AuAl<sub>2</sub> (space group Fm-3m), random substitution of aluminum by gold, c = 5.8/100 per lattice site, or 9% relative to Al sites only by PBEsol -> minimum interatomic distance r<sub>min</sub> for Au-Au pairs 2.70 Å, minimum Au–Al nearest-neighbor distance 2.49 Å, minimum interatomic distance r<sub>min</sub> for Al-Al pairs 2.84 Å
a free-standing (100) film of 6 cation layers cut from polar orthorhombic (Pca21) Hf0.5Zr0.5O2, polar axis c, Hf and Zr in alternate planes, with 2 H2O taken up on each face per 26 Å² cell by r2SCAN+rVV10 (remark: not checked against measurements) -> average M–O_2c bond length on the positive polar face 2.01 Å, mean Bader partial charge on oxygen atoms bridging 2 cations at the face toward which the polarization points -1.27 e, average M–O_3c bond length on the positive polar face 2.13 Å, mean Bader partial charge on oxygen atoms bridging 3 cations at the face toward which the polarization points -1.34 e, ⟨d(M–OH)⟩ for μ_2-OH on the P+ face 2.20 Å, average Bader charge q<sub>B</sub> of OH bridging 2 cations on the positively polarised face -0.70 e
Pbca-phase ZrO<sub>2</sub>:V (V on 12.5% of cation sites) with compensating cation vacancies on 3.12% of cation sites, zero pressure, one Zr<sub>27</sub>V<sub>4</sub>O<sub>64</sub> SQS by r2SCAN (remark: not checked against measurements) -> ΔE vs. Pca2_1 50.4 meV per formula unit
gas-phase dissociative electron attachment e⁻ + GeCl3(OiPr) → GeCl2(OiPr) + Cl⁻ by ωB97M-V//ωB97X-D3(BJ) (remark: not checked against measurements) -> thermochemical threshold at 0 K 0.28 eV
tetragonal ZrO<sub>2</sub> in P42/nmc with Y at 6.25% and Si at 3.12% of the cation sites and O vacancies at 1.56% of the O sites for charge neutrality, zero pressure, one Zr<sub>29</sub>Y<sub>2</sub>SiO<sub>63</sub> SQS by r2SCAN+rVV10 -> density 5.922 g/cm³, effective polar phonon frequency 241 cm^-1
unmodified molybdenum (110), ordered monolayer of the carboxylic acid C13H10O2 (R-COOH → RCOO* + ½ H2, R = biphenyl-4-yl) by r2SCAN+rVV10 on rev-vdW-DF2 geometries (remark: not checked against measurements; a small difference, which magnifies errors; at one density or more, a carboxylate has bent over, and binds through its carbon too) -> differential reaction energy per molecule from 3.58 to 4.09 molecules/nm² (negative = favorable) -2.9 eV, differential reaction energy per molecule from 4.09 to 4.77 molecules/nm² (negative = favorable) -2.3 eV
amorphous In-Ga-Zn oxide (In:Ga:Zn = 1:2:1), Zn atom (bonded to 4 O at 1.97 to 2.04 Å), defect-free, quenched sample 2 by HSE06 on r2SCAN geometries (remark: such values missed their lab check; a learned potential made the glass) -> ⁶⁷Zn C_Q 19.8 MHz
aqueous cleavage of the B-O bond of B(OH)2-OPO(OH)2 (a cluster model of borophosphosilicate glass) by HF2⁻, extra explicit waters: 3, etchant: 1 M, mechanism: associative by ωB97M-V/SMD//B3LYP-D4 (remark: this method missed its lab check) -> electronic part (gas phase) of the Gibbs activation barrier at 25 °C 11.5 kJ mol⁻¹, continuum solvation contribution to the Gibbs energy of activation at 25 °C 15.3 kJ mol⁻¹, zero-point energy contribution to the Gibbs free energy of activation at 25 °C -0.4 kJ mol⁻¹, thermal enthalpy contribution to ΔG‡ at 25 °C -3.5 kJ mol⁻¹, contribution of the entropy of activation to ΔG‡ at 25 °C (−TΔS‡) 10.2 kJ mol⁻¹
amorphous form of InGaZnO<sub>4</sub>, In atom (bonded to 5 O; to 6 O without the defect; 2.52 Å from the defect) at an O vacancy holding one H (charge +1; as H on metal; the missing O was bonded to 1 In, 1 Ga and 1 Zn; nearest metals Ga at 2.0 Å, Zn at 2.0 Å, In at 2.5 Å, Zn at 3.2 Å and In at 3.4 Å) by r2SCAN (remark: such values missed their lab check, which had only other elements; a learned potential made the glass) -> ¹¹⁵In nuclear quadrupole coupling constant (C_Q) -155 MHz, EFG asymmetry parameter η 0.43
otherwise H-covered Si(110), band of the Si-H stretch of SiH bonded to three Si (2 modes per cell) at the reacting site after the step SbH3(g) → SbH2* + H* (at two bonded surface atoms (bare Si and bare Si)), 1.3 nm² cell by PBEsol (remark: the product may have lower forms) -> mean harmonic wavenumber weighted by IR intensity 2066 cm^-1
Si<sub>3</sub>N<sub>4</sub> (amorphous, 4.3 NH<sub>2</sub> + 4.3 NH per nm²), O atom (in C6O6W; bonded to C, and to Si of the surface) of reacted W(CO)6 (inserted into a surface Si-N bond), θ = 0.86 nm⁻² by HSE06 ΔSCF on r2SCAN+rVV10 geometries (remark: its lab check passed, but had no case like this; one small patch, and a learned potential made the glass; the surface is metastable, as it has a lower form; other products may be lower) -> O 1s core-level binding energy (CLBE, from the surface's pre-adsorption vacuum level, aligned to one measured peak) 536.13 eV
hexagonal wurtzite ZnO(0001) surface hydroxylated with 5.6 bridge-bonded OH per nm², reaction OH* + EtSH → SEt* + H2O (surface group's replacement), surface supercell of 1.08 nm² by rev-vdW-DF2//r2SCAN+rVV10 (remark: not checked against measurements; the polar slab has an unscreened field; the product isn't quite the equation's) -> ΔE<sub>rxn</sub> from the separated reactants to the separated products -0.64 eV, E(adsorbed products) − E(separated reactants), before desorption -1.63 eV, energy of desorption of the gaseous product 0.99 eV
bare W(110) versus amorphous Si<sub>3</sub>N<sub>4</sub> with 4.3 NH<sub>2</sub> and 4.3 NH per nm², initial uptake of MoF6 after the inhibitor 3-hexyne (100 Pa; a layer with a one-molecule gap in each cell wherever it stays), p<sub>precursor</sub> = 10 Pa by transition-state theory on optB88-vdW//r2SCAN+rVV10 (no better than guessing on published processes) (remark: r2SCAN+rVV10 missed its lab check on sticking probabilities; first steps on ideal surfaces, not a film's selectivity; one patch of a glass that a learned potential made; the slab has a lower form; this approach missed its lab check on selectivity; uptake on W(110) may be too high) -> log10 of the ratio of the uptake rate on W(110) to that on Si<sub>3</sub>N<sub>4</sub> at 250 °C 0.5, log10 of the ratio of the uptake rate on W(110) to that on Si<sub>3</sub>N<sub>4</sub> at 400 °C 1.8
substitutional fluorine impurity (F_O) in an amorphous oxide of Ga and Zn in the atomic ratio 5:1, at an O site with original bond lengths of 1.81 and 1.84 Å (Ga–O) and 2.08 Å (Zn–O), E<sub>F</sub> at the CBM, relative to ½F<sub>2</sub> and ½O<sub>2</sub> by r2SCAN (remark: a learned potential made the glass; not checked against measurements; one site in one model) -> E^f (q = +1) 0.03 eV, E^f (q = -1) 0.70 eV
rutile SnO2 (space group P42/mnm), Mn on Sn's site by DD-RSH-CAM (remark: less sure for a partly filled d or f shell; the carriers may be the host's own; a charge may not be stable; the host's gap may be too wide; this method missed its lab check) -> (2+/+) CTL above the VBM 0.89 eV, (2+/+) CTL below the CBM 3.25 eV, (+/0) CTL above the VBM 1.52 eV, (+/0) CTL below the CBM 2.62 eV
gaseous SiCl2Br2, name: dibromodichlorosilane by B2GP-PLYP-D3(BJ)//ωB97X-D3(BJ) (remark: not checked against measurements) -> electron affinity (adiabatic) 1.04 eV, vertical detachment energy of the anion 2.81 eV
*SiHBr<sub>3</sub> → *SiHBr<sub>2</sub> + *Br on t-WSi<sub>2</sub>(112) (tetragonal phase, Si-terminated) by RPBE//rev-vdW-DF2 (remark: not checked against measurements) -> reaction energy for separately adsorbed reactants and products -1.46 eV
gaseous ZrCl3(OCH2CF3), name: trichloro(2,2,2-trifluoroethoxo)zirconium by ωB97M-V//ωB97X-D3(BJ) -> positive-ion energy change on relaxing from the neutral's geometry (ion undergoes rearrangement) -1.12 eV, energy change of the anion on relaxation from the neutral geometry -0.79 eV
C40 VSi<sub>2</sub> (space group P6<sub>2</sub>22), cell and coordinates from the r²SCAN meta-GGA by LAK -> ballistic conductance per unit area across the (0001) plane 0.392 ×10¹⁵ S/m², ballistic conductance per unit area across the (10-10) plane 0.395 ×10¹⁵ S/m², ballistic conductance per unit area across the (11-20) plane 0.399 ×10¹⁵ S/m², ballistic conductance per unit area across the (10-11) plane 0.427 ×10¹⁵ S/m²
amorphous 4:2:3 indium-gallium-zinc oxide, O atom (bonded to 3 In; 3.12 Å from the defect) at an O vacancy holding one H (charge +1; as H on metal; the missing O was bonded to 3 In; nearest metals In at 2.0 Å, In at 2.5 Å, Zn at 2.8 Å, In at 2.9 Å and In at 3.3 Å) by LAK on r2SCAN geometries (remark: such values missed their lab check; a learned potential made the glass; the sign means little, as η is near 1) -> ¹⁷O quadrupole coupling constant (C_Q) 3.02 MHz
bare W(110), surface W atom (bonded to H and 10 W; level with the adsorbate-free surface's top heavy atom; one of 3 alike) beside reacted Zr(NMe2)4 (split into C8H23N4Zr (on W) and H (on W)), coverage 0.88 per nm² by r2SCAN+rVV10 (remark: other products may be lower) -> d(W–H) 2.07 Å, shortest W–W bond length 2.67 Å, maximum W–W bond length 3.20 Å
the reaction CHC(O)CH2O* + O* → CHC(O)CHO* + OH* on Cu(111) by RPBE//rev-vdW-DF2 (remark: not checked against measurements) -> reaction energy for separately adsorbed reactants and products -0.81 eV
the reaction AlH(CH3)2F* → AlH(CH3)F* + CH3* on Al-terminated RuAl(100) by RPBE//rev-vdW-DF2 (remark: this method puts whole depositions too far uphill) -> reaction energy for separately adsorbed reactants and products -0.22 eV
orthorhombic Hf<sub>0.5</sub>Zr<sub>0.5</sub>O<sub>2</sub>(100)/amorphous SiO<sub>2</sub> stack, Zr atom (bonded to 6 O at 1.99 to 2.20 Å; 2.4 Å from the defect's centre; 3.8 Å into the orthorhombic Hf0.5Zr0.5O2 from the interface) at an O vacancy (charge +2; 3.0 Å into the orthorhombic Hf0.5Zr0.5O2 from the interface) in a stack by PBEsol ΔSCF on HSE06 geometries (remark: atoms' shifts narrowly missed their lab check; one small model of the interface; the alloy is an ordered stand-in) -> Zr 3d binding energy shift with respect to the same atom without the defect 0.39 eV, Zr 3d binding-energy shift excluding final-state screening, vs. the same atom with no defect 0.43 eV, final-state term of ΔE<sub>B</sub>(Zr 3d) relative to the same atom in the defect-free model -0.04 eV